Computed values

a 1-µm-thick AlP layer doped at 1 × 10¹⁵ cm⁻³ was studied in VASP (mBJ) (remark: an upper limit), where its log₁₀ J$_{tun}$ at breakdown equals -20 A/cm². Within VASP (PBE), a 1.15-µm-thick AlGaAsP layer doped at 1 × 10¹⁵ cm⁻³ (remark: an upper limit) is found to have a log₁₀ J$_{tun}$ at breakdown of -20 A/cm². Within Band-to-band tunnelling model with HSE06 gap and PBE momentum matrix elements, wz-AlGaN$_{2}$ (thickness t = 20 µm, doping N = 2.2 × 10¹⁶ cm⁻³) is found to have a log₁₀ J$_{tun}$ at breakdown of -13.8 A/cm². Within VASP (mBJ), a 3C-SiC voltage-blocking layer 8 µm thick with a dopant concentration of 2·10¹⁵ cm⁻³ (remark: an upper limit) is found to have a log₁₀ J$_{tun}$ at breakdown of -20 A/cm². Within VASP (mBJ), a 1.1-µm-thick AlAs layer doped at 1 × 10¹⁵ cm⁻³ (remark: an upper limit) is found to have a log₁₀ J$_{tun}$ at breakdown of -20 A/cm². Within VASP (PBE), a 10-µm-thick wurtzite BP drift layer doped at 7×10¹⁵ cm⁻³ (remark: an upper limit) is found to have a log₁₀ J$_{tun}$ at breakdown of -20 A/cm². a 10 um, 1E16/cm3 doped 3C-BN drift region was studied in VASP (mBJ) (remark: an upper limit), where its log₁₀ J$_{tun}$ at breakdown equals -20 A/cm². 20 µm of 3C-C, doped to 5e15 cm⁻³ was studied in Band-to-band tunnelling model with HSE06 gap and PBE momentum matrix elements (remark: an upper limit), where its log₁₀ J$_{tun}$ at breakdown equals -20 A/cm². a 0.6-µm-thick Ga$_{2}$AsP layer doped at 1 × 10¹⁵ cm⁻³ was studied in VASP (mBJ) (remark: an upper limit), where its log₁₀ J$_{tun}$ at breakdown equals -20 A/cm². Within Band-to-band tunnelling model with HSE06 gap and PBE momentum matrix elements, a 3C-AlGa$_{3}$N$_{4}$ voltage-blocking layer 20 µm thick with a dopant concentration of 2·10¹⁵ cm⁻³ (remark: an upper limit) is found to have a log₁₀ J$_{tun}$ at breakdown of -20 A/cm². Within band-to-band tunnelling in the simulated diode, from HSE06-matched PBE bands, a 1.15-µm-thick AlGaAs$_{2}$ layer doped at 1 × 10¹⁵ cm⁻³ (remark: an upper limit) is found to have a log₁₀ J$_{tun}$ at breakdown of -20 A/cm². a 1.25-µm-thick AlGa$_{3}$As$_{3}$P layer doped at 1 × 10¹⁵ cm⁻³ was studied in band-to-band tunnelling in the simulated diode, from HSE06-matched PBE bands (remark: an upper limit), where its log₁₀ J$_{tun}$ at breakdown equals -20 A/cm². a 1.15-µm-thick Al$_{3}$InP$_{4}$ layer doped at 1 × 10¹⁵ cm⁻³ was studied in VASP (PBE) (remark: an upper limit), where its log₁₀ J$_{tun}$ at breakdown equals -20 A/cm². a 1.05-µm-thick Al$_{3}$GaAs$_{3}$P layer doped at 1 × 10¹⁵ cm⁻³ was studied in band-to-band tunnelling in the simulated diode, from HSE06-matched PBE bands (remark: an upper limit), where its log₁₀ J$_{tun}$ at breakdown equals -20 A/cm². Within Band-to-band tunnelling model with HSE06 gap and PBE momentum matrix elements, 3.2 µm of 4H-Al3GaN4, doped to 2e15 cm⁻³ is found to have a log₁₀ J$_{tun}$ at breakdown of -11.8 A/cm². Within band-to-band tunnelling in the simulated diode, from HSE06-matched PBE bands, 1.12 µm of Al2Ga2As3Sb, doped to 1e15 cm⁻³ is found to have a log₁₀ J$_{tun}$ at breakdown of -11.7 A/cm². Within band-to-band tunnelling in the simulated diode, from HSE06-matched PBE bands, 1.65 µm of Al3GaAs4, doped to 1e15 cm⁻³ (remark: an upper limit) is found to have a log₁₀ J$_{tun}$ at breakdown of -20 A/cm². Within Band-to-band tunnelling model with HSE06 gap and PBE momentum matrix elements, 16 µm of 2H-Al2GaInN4, doped to 2e15 cm⁻³ is found to have a log₁₀ J$_{tun}$ at breakdown of -6.96 A/cm². a 0.5-µm-thick AlIn$_{3}$As$_{3}$P layer doped at 1 × 10¹⁵ cm⁻³ was studied in band-to-band tunnelling in the simulated diode, from HSE06-matched PBE bands, where its log₁₀ J$_{tun}$ at breakdown equals -5.21 A/cm². a 40-µm-thick wurtzite GaN drift layer doped at 2×10¹⁵ cm⁻³ was studied in Band-to-band tunnelling model with HSE06 gap and PBE momentum matrix elements (remark: an upper limit), where its log₁₀ J$_{tun}$ at breakdown equals -20 A/cm². a 1.5-µm-thick Al$_{3}$InAsP$_{3}$ layer doped at 1 × 10¹⁵ cm⁻³ was studied in VASP (PBE) (remark: an upper limit), where its log₁₀ J$_{tun}$ at breakdown equals -20 A/cm². Within band-to-band tunnelling in the simulated diode, from HSE06-matched PBE bands, a 1-µm-thick GeSi layer doped at 1 × 10¹⁵ cm⁻³ (remark: an upper limit) is found to have a log₁₀ J$_{tun}$ at breakdown of -20 A/cm². a 20-micron 4H-B$_{4}$AsP$_{3}$ layer with 7E15/cm³ doping was studied in VASP (PBE) (remark: an upper limit), where its log₁₀ J$_{tun}$ at breakdown equals -20 A/cm². a 0.5-µm-thick AlGa$_{2}$InAs$_{4}$ layer doped at 1 × 10¹⁵ cm⁻³ was studied in band-to-band tunnelling in the simulated diode, from HSE06-matched PBE bands, where its log₁₀ J$_{tun}$ at breakdown equals -8.67 A/cm².